{"formula": "trigonal AlB₄InN₆", "sg": "P3m1, no. 156", "case": "Ga at the Al position, 1 in 4", "xc": "SG4", "remark": "doubtful: it includes the strain energy of another functional's geometry", "substitutional energy [eV]": 1.81}
{"formula": "LiSnBr3", "case": "neutral Sn vacancy in a sheet, 20-atom cell", "xc": "DFT-HSE06", "remark": "doubtful", "calculated width of the largest electronic gap close to EF [eV]": 1.899}